Simulation summary

DFT-r2SCAN run on Ca8Mn3N8(11-1) surface (C2/m, monoclinic) finished: surface energy = 0.94 J/m²